Simulation summary

Calculations on a Ge atom occupying a Ga lattice site (9-fold site) in MnGa5 (space group #140) (1 in 20) with PBEsol (remark: doubtful) yield a total spin magnetic moment of the cell of 5.828 Bohr magnetons.

With PBEsol, we obtain for N substituting for O (site 4 of 4) in UCu2P2O10 (space group C2/m) (1 in 20) a total spin magnetic moment of the cell of 1 Bohr magnetons and a highest spin magnetic moment among all atomic sites of 0.610 Bohr magnetons.